Simulation summary

compound; symmetry; functional; result
BiLa₃S₆; Cmc2₁; r²SCAN+rVV10; "density of states effective mass for electrons 1.8 m0; effective density of states in the conduction band at 300 K 6.1e+19 cm^-3; CB1–CB2 separation 0.43 eV; effective mass of a hole (m*h) 3.3 m0; hole density-of-states effective mass 5.4 m0; effective DOS Nv (T = 300 K) 3.1e+20 cm^-3"
CrGeSe₃; R3̄; r²SCAN+rVV10; "density of states effective mass for electrons 1.2 m0; effective density of states in the conduction band at 300 K 3.2e+19 cm^-3; separation between the lowest conduction band and the next one of the same spin 0.58 eV; energy offset to the CBM of the other spin channel 0.13 eV; effective mass of a hole (m*h) 2.4 m0; hole density-of-states effective mass 4.9 m0"
CuRb₃O₃; P1̄; DFT-r2SCAN; "density of states effective mass for electrons 18 m0; effective density of states in the conduction band at 300 K 1.9e+21 cm^-3; CB1–CB2 separation 0.44 eV; effective mass of a hole (m*h) 7.9 m0; hole density-of-states effective mass 8.5 m0; effective DOS Nv (T = 300 K) 6.3e+20 cm^-3"
V5O6(BO3); Cmc21; r²SCAN+U; "density of states effective mass for electrons 12 m0; effective density of states in the conduction band at 300 K 1.1e+21 cm^-3; separation between the lowest conduction band and the next one of the same spin 0.00 eV; effective mass of a hole (m*h) 13 m0; hole density-of-states effective mass 7.7 m0; effective DOS Nv (T = 300 K) 5.4e+20 cm^-3"
K2Ni3Se4; Fmmm; DFT-r2SCAN; "density of states effective mass for electrons 1.6 m0; effective density of states in the conduction band at 300 K 5.2e+19 cm^-3; CB1–CB2 separation 0.55 eV; effective mass of a hole (m*h) 1.5 m0; hole density-of-states effective mass 3.5 m0; effective DOS Nv (T = 300 K) 1.6e+20 cm^-3"
ordered Cs₀.₅Na₀.₅HgBr₃; R3̄; r²SCAN+rVV10; "density of states effective mass for electrons 0.58 m0; effective density of states in the conduction band at 300 K 1.1e+19 cm^-3; CB1–CB2 separation 0.59 eV; effective mass of a hole (m*h) 3.8 m0; hole density-of-states effective mass 9.3 m0; effective DOS Nv (T = 300 K) 7.1e+20 cm^-3"
CdGdCsS₃; Cmcm; r²SCAN+rVV10; "density of states effective mass for electrons 17 m0; effective density of states in the conduction band at 300 K 1.7e+21 cm^-3; separation between the lowest conduction band and the next one of the same spin 0.00 eV; effective mass of a hole (m*h) 1.9 m0; hole density-of-states effective mass 3.5 m0; effective DOS Nv (T = 300 K) 1.6e+20 cm^-3"
AuAg₅F₆; C2/m; DFT-r2SCAN; "density of states effective mass for electrons 1.3 m0; effective density of states in the conduction band at 300 K 3.9e+19 cm^-3; CB1–CB2 separation 2.47 eV; effective mass of a hole (m*h) 1.9 m0; hole density-of-states effective mass 3.7 m0; effective DOS Nv (T = 300 K) 1.8e+20 cm^-3"
KLiCdS2; C2/m; r²SCAN+rVV10; "density of states effective mass for electrons 0.31 m0; effective density of states in the conduction band at 300 K 4.3e+18 cm^-3; CB1–CB2 separation 1.49 eV; effective mass of a hole (m*h) 1.4 m0; hole density-of-states effective mass 2.6 m0; effective DOS Nv (T = 300 K) 1.1e+20 cm^-3"
ordered Cs₁.₅Rb₁.₅Bi; P3m1; r²SCAN+rVV10; "density of states effective mass for electrons 0.14 m0; effective density of states in the conduction band at 300 K 1.4e+18 cm^-3; CB1–CB2 separation 1.85 eV; effective mass of a hole (m*h) 1.9 m0; hole density-of-states effective mass 3.7 m0; effective DOS Nv (T = 300 K) 1.8e+20 cm^-3"
Ba₂La₃Cu₂CmO₁₀; Amm2; DFT-r2SCAN; "density of states effective mass for electrons 7.1 m0; effective density of states in the conduction band at 300 K 4.8e+20 cm^-3; separation between the lowest conduction band and the next one of the same spin 0.09 eV; energy offset to the CBM of the other spin channel 1.03 eV; effective mass of a hole (m*h) 6.9 m0; hole density-of-states effective mass 3.4 m0"
CdSrCs₂Sb₂; Pmc2₁; r²SCAN+rVV10; "density of states effective mass for electrons 0.32 m0; effective density of states in the conduction band at 300 K 4.5e+18 cm^-3; CB1–CB2 separation 0.70 eV; effective mass of a hole (m*h) 0.52 m0; hole density-of-states effective mass 0.65 m0; effective DOS Nv (T = 300 K) 1.3e+19 cm^-3"
ScSbSe₃; R3m; r²SCAN+rVV10; "density of states effective mass for electrons 1.4 m0; effective density of states in the conduction band at 300 K 4.2e+19 cm^-3; CB1–CB2 separation 0.40 eV; effective mass of a hole (m*h) 0.61 m0; hole density-of-states effective mass 1.4 m0; effective DOS Nv (T = 300 K) 4e+19 cm^-3"
C₂₆H₂₆Cd₂N₄O₁₀; P1̄; r²SCAN+rVV10; "density of states effective mass for electrons 14 m0; effective density of states in the conduction band at 300 K 1.4e+21 cm^-3; CB1–CB2 separation 0.14 eV; effective mass of a hole (m*h) 42 m0; mh* (∥ layers) 34 m0; hole density-of-states effective mass 18 m0"
C₇H₆Cl₂O₃S; P1̄; r²SCAN+rVV10; "density of states effective mass for electrons 9.1 m0; effective density of states in the conduction band at 300 K 6.8e+20 cm^-3; CB1–CB2 separation 0.01 eV; effective mass of a hole (m*h) 7.6 m0; hole density-of-states effective mass 8.1 m0; effective DOS Nv (T = 300 K) 5.8e+20 cm^-3"
ordered Rb₀.₄Na₀.₆Br; C2/m; r²SCAN+rVV10; "density of states effective mass for electrons 0.36 m0; effective density of states in the conduction band at 300 K 5.5e+18 cm^-3; CB1–CB2 separation 1.72 eV; effective mass of a hole (m*h) 2.5 m0; hole density-of-states effective mass 3.3 m0; effective DOS Nv (T = 300 K) 1.5e+20 cm^-3"
Np₂Tl₂O₇; C2/m; DFT-r2SCAN; "density of states effective mass for electrons 6.5 m0; effective density of states in the conduction band at 300 K 4.2e+20 cm^-3; separation between the lowest conduction band and the next one of the same spin 0.12 eV; effective mass of a hole (m*h) 21 m0; hole density-of-states effective mass 18 m0; effective DOS Nv (T = 300 K) 1.9e+21 cm^-3"
MnRb₃Cl₆; P2₁/c; r²SCAN+U+rVV10; "density of states effective mass for electrons 4.2 m0; effective density of states in the conduction band at 300 K 2.2e+20 cm^-3; separation between the lowest conduction band and the next one of the same spin 0.00 eV; energy offset to the CBM of the other spin channel 2.70 eV; effective mass of a hole (m*h) 4.3 m0; hole density-of-states effective mass 6.6 m0"
ReTlNaBr₆; P3̄1c; r²SCAN+rVV10; "density of states effective mass for electrons 5.1 m0; effective density of states in the conduction band at 300 K 2.9e+20 cm^-3; separation between the lowest conduction band and the next one of the same spin 0.00 eV; effective mass of a hole (m*h) 2.7 m0; hole density-of-states effective mass 3.4 m0; effective DOS Nv (T = 300 K) 1.6e+20 cm^-3"
ordered K₀.₅Na₀.₅PbAs; P3m1; r²SCAN+rVV10; "density of states effective mass for electrons 1.1 m0; effective density of states in the conduction band at 300 K 2.7e+19 cm^-3; CB1–CB2 separation 0.50 eV; effective mass of a hole (m*h) 0.40 m0; hole density-of-states effective mass 1.4 m0; effective DOS Nv (T = 300 K) 4.2e+19 cm^-3"
Fe₂₂Ca₂O₃₃; P1; r²SCAN+U; "density of states effective mass for electrons 2.1 m0; effective density of states in the conduction band at 300 K 7.7e+19 cm^-3; separation between the lowest conduction band and the next one of the same spin 0.05 eV; energy offset to the CBM of the other spin channel 0.52 eV; effective mass of a hole (m*h) 13 m0; hole density-of-states effective mass 6.6 m0"
LaCsTe₂; R3̄m; r²SCAN+rVV10; "density of states effective mass for electrons 1.4 m0; effective density of states in the conduction band at 300 K 4e+19 cm^-3; CB1–CB2 separation 0.95 eV; effective mass of a hole (m*h) 0.81 m0; hole density-of-states effective mass 1.5 m0; effective DOS Nv (T = 300 K) 4.8e+19 cm^-3"
KMg₃AlSi₃O₁₂H₂; P1; DFT-r2SCAN; "density of states effective mass for electrons 0.55 m0; effective density of states in the conduction band at 300 K 1e+19 cm^-3; CB1–CB2 separation 1.67 eV; effective mass of a hole (m*h) 6.1 m0; hole density-of-states effective mass 8.8 m0; effective DOS Nv (T = 300 K) 6.6e+20 cm^-3"
VCa₂O₄Cl; Pbcm; DFT-r2SCAN; "density of states effective mass for electrons 6.2 m0; effective density of states in the conduction band at 300 K 3.9e+20 cm^-3; CB1–CB2 separation 0.00 eV; effective mass of a hole (m*h) 2.2 m0; hole density-of-states effective mass 7.2 m0; effective DOS Nv (T = 300 K) 4.9e+20 cm^-3"